1. Y2ScInN4 [I4/mmm]: HSE computed direct band gap 1.589 eV
2. BaInSb [P3m1, #156]: r2SCAN0 computed electronic band gap 1.3 eV
3. SrCoAl6 [P4/mmm, #123]: GGA-PBEsol bulk modulus K 78 GPa
4. ordered Sc0.5In0.5N [P-4m2, #115], +0.75% uniaxial strain parallel to [001]: r²SCAN V/N 15 Å³/atom
5. zinc-blende beryllium telluride: r2SCAN+D3(BJ) V/N 22 Å³/atom
6. ordered PbSe1.5S0.5 [Fmm2, #42]: r²SCAN V/N 26 Å³/atom
7. ordered ZnSiP1.5Sb0.5 [C2, #5], at the lattice parameters of Cd2Si2P3Sb: HSE computed electronic band gap 1.4 eV
8. Y2TiNbGe2 [P-4m2, #115]: GGA-PBEsol spin polarisation near the Fermi level 17.99 %, G_H 49.37 GPa, E_Hill 127.4 GPa, C11 137.7 GPa, C12 101.2 GPa, C13 63.87 GPa